Calculated properties

r2SCAN meta-GGA gives LiSrLaF₆ [P3] an energy above hull of 45 meV/atom, a cohesive energy of 5.47 eV/atom and a density of 4.89 g/cm³.

r2SCAN+rVV10 gives AgPd2Br6 [C2/c] an energy above hull of 47 meV/atom, a cohesive energy of 2.67 eV/atom and a density of 5.63 g/cm³.